DFT results

[DFT (r2SCAN)] GeSi5 (Imm2), (100) surface, 3.9 Å film, hydrogen-capped: slab thickness between the outermost non-H nuclei = 1.918 angstrom, shortest distance between non-H atoms = 2.340 angstrom
[optB88-vdW] nickel ditelluride (NiTe2) (C2/m, no. 12): density of electronic states g(E) within roughly 0.4 eV on either side of the Fermi level = 0.520 states/eV per atom
[DFT (r2SCAN)] Nb2CN (P4/mmm, no. 123): unit-cell edge length a = 3.144 angstrom, unit cell dimension c = 4.446 angstrom, D_calc = 8.005 g/cm^3, mean nearest-neighbour (NN) spacing = 2.223 angstrom, mean nearest-neighbour (NN) distance of niobium for a coordination number of 6 = 2.223 angstrom
[DFT (PBE)] InGaPAs (P3m1), (11-20) surface, 6.2 Å film: mean nearest-neighbour (NN) spacing = 2.438 angstrom, geometric slab thickness excluding atomic radii = 4.580 angstrom, minimum interatomic distance = 2.326 angstrom
[hybrid DFT (HSE06)] (11-20) In3P2Sb surface (P3m1, no. 156), 6.5 Å thick film: electron affinity = 4.37 eV
[DFT (PBE)] face-centered cubic copper, Zn_Cu center, 1 out of 27: avg. dopant–NN distance (12 neighbors) = 2.589 angstrom
[DFT (PBE)] germanium(IV) nitride (Ge3N4) (I-43d, no. 220), V_Ge^{×} center, nitrogen-rich, 28 atoms/cell (remark: doubtful): E_form = 7.66 eV
[DFT (PBE)] orthorhombic NiGe (Pnma), (100) surface, 13.5 Å film: vacuum work function = 4.58 eV